* dissociation step *Ru(CH₃)Cl(CO)₃ → *RuCl(CO)₃ + *CH₃ on the (0001) facet of Ru: rev-vdW-DF2 (remark: this method puts whole depositions too far uphill) reaction energy (each species adsorbed separately) -0.84 eV